First-principles data

Sc5GeO5 (C2/m) by r²SCAN → unscreened free-carrier plasma energy ħω_p 2.54 eV, smallest eigenvalue of the unscreened plasma frequency tensor 1.61 eV, lowest volume plasmon energy E_p 1.27 eV, width of the transparency window above the plasmon 0.03 eV, absorptance averaged over the solar spectrum in the opaque limit 73 %, visible light transmission (VLT) through a 10 nm film 68 %
LaAu4 (I4/mmm, no. 139) by r²SCAN → unscreened free-carrier plasma energy ħω_p 5.28 eV, smallest eigenvalue of the unscreened plasma frequency tensor 4.70 eV, lowest volume plasmon energy E_p 10.70 eV, plasmonic quality factor −ε_1/ε_2 at 633 nm 0.82, absorptance averaged over the solar spectrum in the opaque limit 38 %, visible light transmission (VLT) through a 10 nm film 38 %
BaGe (barium monogermanide) (I41/amd, no. 141) by r²SCAN → unscreened free-carrier plasma energy ħω_p 2.44 eV, smallest eigenvalue of the unscreened plasma frequency tensor 0.58 eV, lowest volume plasmon energy E_p 9.92 eV, absorptance averaged over the solar spectrum in the opaque limit 58 %, visible light transmission (VLT) through a 10 nm film 34 %, energy width ΔE of the hyperbolic window 0.12 eV
SrZn2 (P63/mmc, no. 194) by r²SCAN → unscreened free-carrier plasma energy ħω_p 4.04 eV, smallest eigenvalue of the unscreened plasma frequency tensor 3.61 eV, lowest volume plasmon energy E_p 10.88 eV, plasmonic quality factor −ε_1/ε_2 at 633 nm 0.17, absorptance averaged over the solar spectrum in the opaque limit 34 %, visible light transmission (VLT) through a 10 nm film 24 %
SrAg2Au (R3m, no. 160) by r²SCAN → unscreened free-carrier plasma energy ħω_p 5.02 eV, smallest eigenvalue of the unscreened plasma frequency tensor 3.63 eV, lowest volume plasmon energy E_p 7.63 eV, plasmonic quality factor −ε_1/ε_2 at 633 nm 1.4, absorptance averaged over the solar spectrum in the opaque limit 33 %, visible light transmission (VLT) through a 10 nm film 50 %
AgZnGa4 (P2/c) by r²SCAN → unscreened free-carrier plasma energy ħω_p 7.43 eV, smallest eigenvalue of the unscreened plasma frequency tensor 6.40 eV, lowest volume plasmon energy E_p 12.85 eV, plasmonic quality factor −ε_1/ε_2 at 633 nm 0.93, absorptance averaged over the solar spectrum in the opaque limit 17 %, visible light transmission (VLT) through a 10 nm film 10 %
Y4FeGa12 (Im-3m, no. 229) by r²SCAN → unscreened free-carrier plasma energy ħω_p 4.07 eV, lowest volume plasmon energy E_p 14.41 eV, plasmonic quality factor −ε_1/ε_2 at 633 nm 0.19, absorptance averaged over the solar spectrum in the opaque limit 33 %, visible light transmission (VLT) through a 10 nm film 16 %, ⟨ε_2^inter⟩ (800–2500 nm) 52
CoAl6 (Cmcm) by r²SCAN → unscreened free-carrier plasma energy ħω_p 4.82 eV, smallest eigenvalue of the unscreened plasma frequency tensor 4.55 eV, lowest volume plasmon energy E_p 17.37 eV, plasmonic quality factor −ε_1/ε_2 at 633 nm 0.37, absorptance averaged over the solar spectrum in the opaque limit 30 %, visible light transmission (VLT) through a 10 nm film 12 %
LaAu2Sn2 (P21/m, no. 11) by r²SCAN → unscreened free-carrier plasma energy ħω_p 3.86 eV, smallest eigenvalue of the unscreened plasma frequency tensor 3.55 eV, lowest volume plasmon energy E_p 11.84 eV, absorptance averaged over the solar spectrum in the opaque limit 41 %, visible light transmission (VLT) through a 10 nm film 21 %, energy width ΔE of the hyperbolic window 0.00 eV
Zr3NbO (Pm-3m, no. 221) by r²SCAN → unscreened free-carrier plasma energy ħω_p 4.69 eV, lowest volume plasmon energy E_p 8.91 eV, plasmonic quality factor −ε_1/ε_2 at 633 nm 0.21, absorptance averaged over the solar spectrum in the opaque limit 37 %, visible light transmission (VLT) through a 10 nm film 22 %, ⟨ε_2^inter⟩ (800–2500 nm) 44
SrPt4Sn12 (Im-3, no. 204) by r²SCAN → unscreened free-carrier plasma energy ħω_p 3.19 eV, lowest volume plasmon energy E_p 14.22 eV, absorptance averaged over the solar spectrum in the opaque limit 35 %, visible light transmission (VLT) through a 10 nm film 21 %, ⟨ε_2^inter⟩ (800–2500 nm) 58
PtAg2Au4 (C2/m, no. 12) by r²SCAN → unscreened free-carrier plasma energy ħω_p 6.40 eV, smallest eigenvalue of the unscreened plasma frequency tensor 4.86 eV, plasmonic quality factor −ε_1/ε_2 at 633 nm 0.73, absorptance averaged over the solar spectrum in the opaque limit 30 %, visible light transmission (VLT) through a 10 nm film 32 %, energy width ΔE of the hyperbolic window 0.00 eV
Sr2Ir4GeSb3 (P-4m2, no. 115) by r²SCAN → unscreened free-carrier plasma energy ħω_p 3.54 eV, smallest eigenvalue of the unscreened plasma frequency tensor 1.59 eV, lowest volume plasmon energy E_p 16.52 eV, plasmonic quality factor −ε_1/ε_2 at 633 nm 0.26, absorptance averaged over the solar spectrum in the opaque limit 44 %, visible light transmission (VLT) through a 10 nm film 38 %
La3CuAl4 (Pmmn, no. 59) by r²SCAN → unscreened free-carrier plasma energy ħω_p 2.30 eV, smallest eigenvalue of the unscreened plasma frequency tensor 1.72 eV, lowest volume plasmon energy E_p 12.18 eV, plasmonic quality factor −ε_1/ε_2 at 633 nm 0.09, absorptance averaged over the solar spectrum in the opaque limit 41 %, visible light transmission (VLT) through a 10 nm film 21 %
Mg2AgZn6 (C2/m) by r²SCAN → unscreened free-carrier plasma energy ħω_p 6.34 eV, smallest eigenvalue of the unscreened plasma frequency tensor 5.74 eV, lowest volume plasmon energy E_p 11.40 eV, plasmonic quality factor −ε_1/ε_2 at 633 nm 0.50, absorptance averaged over the solar spectrum in the opaque limit 24 %, visible light transmission (VLT) through a 10 nm film 12 %
Sc3Au2Zn4 (C2/m, no. 12) by r²SCAN → unscreened free-carrier plasma energy ħω_p 4.41 eV, smallest eigenvalue of the unscreened plasma frequency tensor 3.60 eV, lowest volume plasmon energy E_p 12.41 eV, plasmonic quality factor −ε_1/ε_2 at 633 nm 0.39, absorptance averaged over the solar spectrum in the opaque limit 40 %, visible light transmission (VLT) through a 10 nm film 34 %